{"formula": "(111) surface of iridium with 25% of its fcc hollows occupied by oxygen in a 2×2 superstructure", "case": "surface Ir atom (bonded to 9 Ir, and to O of the adsorbate; 1.2 Å below the adsorbate-free surface's top heavy atom) beside reacted AlMe2(OiPr) (split into C4H10AlO (on Ir and O) and CH3 (on O)), coverage 0.98 per nm²", "xc": "r²SCAN ΔSCF on r²SCAN+rVV10 geometries", "remark": "its lab check passed, but had no case like this; other products may be lower", "core-level Ir 4f7/2 binding energy (from the Fermi level, calibrated to one measured line) [eV]": 60.78, "core-level Ir 4f7/2 binding-energy shift (relative to the substrate's own line) [eV]": -0.02, "initial-state part of the Ir 4f7/2 shift (relative to the substrate's own line) [eV]": -0.04, "final-state (screening) part of the Ir 4f7/2 shift (relative to the substrate's own line) [eV]": 0.02}